Within r2SCAN+U, tungstia (WO3) in I-42d is found to have a density of 5.71 g/cm³. When WO3 (P21/c) is measured, the density is 7.16 g/cm³ (crystalline, approximate).
yttrium sesquioxide (Y2O3) in Ia-3 (temperature: 300) was studied in Boltzmann equation in PET-MAD, on a structure that the potential relaxed and DFT didn't, where its mean lattice thermal conductivity at 300 K by the Boltzmann equation in a learned potential equals 12.29 W/(m K), its lattice thermal conductivity in its best direction at 300 K by the Boltzmann equation in a learned potential equals 12.29 W/(m K), its lattice thermal conductivity in its worst direction at 300 K by the Boltzmann equation in a learned potential equals 12.29 W/(m K), its ratio of the best direction's lattice thermal conductivity to the worst's at 300 K by the Boltzmann equation in a learned potential equals 1.00, its mean lattice thermal conductivity with one isotope of each element at 300 K by the Boltzmann equation in a learned potential equals 12.29 W/(m K) and its mean width of the phonons, as a share of their frequency, at 300 K by the Boltzmann equation in a learned potential equals 1.36 %. Measurements on it find a thermal conductivity of 13.5 W/(m K) (approximate value).